First-principles data

formula	space group	case	theory	result
cubic K2SnBr6	-	+1.5% biaxial strain in the (001) plane	PBEsol	strain energy E_s 0.642 meV per atom; mean in-plane normal stress in the tension-positive convention 0.239 GPa
ScPb2SbO6	P4/mmm, #123	+3.6% biaxial strain in the (100) plane, other dimensions held	HSE06	theoretical lowest direct bandgap 3.243 eV
EuCd3Zn8	I4_1/amd, #141	-	PBE+U	lattice parameter a 11.20 Å; cell parameter along the c axis 7.147 Å
Hg2STe	P-4m2, #115	+0.5% uniaxial strain along [001]	PBEsol	theoretical energy gap 0.0 eV